Q: What does DFT-HSE06 give for HoTe2O5Cl (P-1) (remark: 4f levels left out)?
A: The computed energy band gap of an isolated layer is 4.04 eV.

Q: What does PBE0 give for C on Al's site next to Si on Al's site in alpha-Al2O3 (R-3c) (remark: C_Al–Si_Al(-4) can rearrange into a lower defect; C_Al–Si_Al(-4) has rearranged away from the named sites; the host may rearrange around C_Al–Si_Al(-4); C_Al–Si_Al(-4) may not be converged; the host may rearrange around C_Al(-3))?
A: The pair binding energy for C_Al³⁻ + Si_Al¹⁻ -> (C_Al–Si_Al)⁴⁻ (positive if bound) is 2.95 eV.

Task: estimate the DFT-HSE06 result for carbon substituting for tantalum (C_Ta) in orthorhombic Ta3N5 (site 8f at 0 0.13 0.56).
Answer: (1−/3+) transition level above the valence band 1.03 eV and (1−/3+) transition level below the conduction band 1.21 eV

Q: What does DFT-HSE06 give for interstitial H in KNaSmTaO5 (P4/nmm) (remark: 4f levels left out)?
A: The (1−/1+) transition level above the valence band is 3.41 eV and the (1−/1+) transition level below the conduction band is 1.67 eV.

Q: What does r2SCAN with HSE06 band edges give for aluminum substituting for zirconium (Al_Zr) in Hf3ZrO8 (P-1)?
A: The number of unpaired electrons in the +1 charge state is 0.00, the number of unpaired electrons in the 0 charge state is 1 and the number of unpaired electrons in the -1 charge state is 0.00.

Q: What does r2SCAN on a learned potential's paths give for vacancy-mediated calcium self-diffusion in CaZrGeO5 (P-1) (ion charge: 2, path: the easiest that leads in all three directions)?
A: The migration barrier Em for 3D percolation is 2.94 eV.

Task: estimate the r2SCAN with HSE06 band edges result for a bismuth-on-yttrium antisite defect (Bi_Y) in Y3BiO7 (P-1) (site 2i at 0.46 0.99 0.25) (remark: further charges may be stable).
Answer: zero-phonon line for hole capture in charge state +1 1.66 eV, Franck–Condon shift for hole capture at charge +1 0.90 eV, average phonon energy ⟨ħω⟩ for hole trapping at a defect of charge +1 54 meV, lower bound on the HR factor for hole capture at charge +1 16.7, classical barrier for nonradiative hole capture in charge state +1 0.16 eV and photoluminescence peak energy for radiative recombination of a valence-band hole with the defect in charge state +1 0.76 eV

Q: What does r2SCAN with HSE06 band edges give for interstitial N in chalcopyrite ZnSnN2 (I-42d) (remark: further charges may be stable)?
A: The (1+/2+) double donor level above the valence band is 0.76 eV and the (1+/2+) double donor level below the conduction band is 0.42 eV.